Crystal  Symmetry  Functional  Hole mass (harmonic mean over directions) [m_e]
Li2InGaSe2Te2  C2  r²SCAN  0.439